Simulation summary

Compound, Symmetry, Case, Theory, Result
hexagonal Ta2GeC, P63/mmc, -, r2SCAN, crystal density 13.11 g cm⁻³; ΔE vs. competing phases 1 meV/atom; cohesive energy Ec 7.39 eV/atom; N(EF) 0.29 per eV per atom
Ag2CdGeSe4, I-4, "temperature: 600, bands: hse06, carriers: electrons, doping: 19", strained cells' stresses (r2SCAN), AMSET input longitudinal modulus 68 GPa
trigonal La2Al7, P-3m1, -, "r2SCAN, harmonic", "lowest Γ-point optical phonon frequency (r2SCAN, negative if imaginary) 99 cm-1; highest zone-centre mode frequency from r²SCAN, neglecting LO–TO splitting 329 cm-1; lowest cell-doubling phonon frequency (r2SCAN, negative if imaginary) 75 cm-1; largest imaginary phonon frequency (r2SCAN, given as negative, 0 if none) 0 cm-1; max. phonon freq. (r2SCAN) 340 cm-1; ⟨ωph⟩ (r2SCAN) 196 cm-1"
orthorhombic CaUPt2Ge2, Pmn21, -, r2SCAN, cell volume per atom 19.7 Å3/atom
monoclinic HfS2I2, C2/m, -, r2SCAN+D4, "aa component of the lattice thermal conductivity tensor at 300 K (BTE with r2SCAN force constants) 3.51 W m-1 K-1; BTE-calculated b-direction phonon thermal conductivity κph at 300 K in r2SCAN 4.21 W m-1 K-1; c-axis κ_lat at 300 K from first-principles Boltzmann transport (r²SCAN) 0.93 W m-1 K-1; 4ph scattering rate Γ_4ph normalised by the total rate for heat-carrying modes at 300 K (BTE with r2SCAN force constants) 7.3 %; thermal-conductivity-weighted median phonon mean free path at 300 K from r2SCAN BTE calculations 45.7 nm; average LTC at 300 K excluding isotope scattering, from r2SCAN Boltzmann transport calculations 2.75 W m-1 K-1"
tetragonal CaPd2Au4, I4/mmm, -, "the Boltzmann equation for a metal (on r2SCAN's electron-phonon coupling, with PBEsol's spin-orbit correction)", "conduction-electron mean free path at 300 K calculated with r2SCAN plus any correction for spin-orbit interaction 16.6 nm; ρph(300 K) from r2SCAN with any SOC correction 13.25 μΩ-cm; r2SCAN resistivity of a square wire of width 8 nm at 300 K, including any spin-orbit correction 34.2 μΩ-cm; Drude relaxation time at 300 K 22.2 fs; maximum-to-minimum directional resistivity ratio from r2SCAN with any spin-orbit coupling correction 1.87; r2SCAN electron-phonon resistivity at 300 K in the lowest-resistivity direction, including any SOC correction 11.20 μΩ-cm"
Li4Ni3Mn(PO4)4, Pm, -, "r2SCAN+U, with HSE06's ε∞", static εr 7.7
LiCaAs, Pnma, -, optB86b-vdW, enthalpy of formation -1.13 eV/atom